Computed values

Formula; Space group; Method; Remark; Magnetic moment [Bohr magnetons per atom]
Zr3Ta5V16; P-43m, #215; r²SCAN; the magnetic order is undecided; 0.16
Na2H(BH4); Pmc21, #26; r²SCAN; -; 0.00
BaLaF5; I41md, #109; r²SCAN; -; 0.00
LuHfFe4; F-43m, #216; r²SCAN; -; 1.19
Sr6Mn5Re6O32; R-3, #148; r²SCAN; the magnetic order is undecided; 0.10
Pd3AsSe5; P31m, #157; r²SCAN; -; 0.00
SrRh4Si4; P42/nmc, #137; r²SCAN; -; 0.00
CsLiMoP2; I-4m2, #119; HSE; -; 0.30
YPt2Ga; Cmcm, #63; r²SCAN; -; 0.00
Mg2AlF7; Cm; HSE; -; 0.00
CoSeCl; P-3m1, #164; r2SCAN+rVV10; -; 0.00
Ti5Nb4Ga; P4/mmm, #123; GGA-PBE; -; 0.00
cubic BaCl2; Fm-3m; r2SCAN+rVV10; -; 0.00
half-Heusler YPtSb; -; r²SCAN; -; 0.00
Ca3CuO2F4; P4/mmm; r²SCAN; -; 0.00
Ba3ZnO4; R-3c, #167; r²SCAN; -; 0.00